CdHgZn2Te4 (I-4) | r2SCAN-L (remark: doubtful: it includes the strain energy of another functional's geometry) | formation energy per atom: -0.4 eV per atom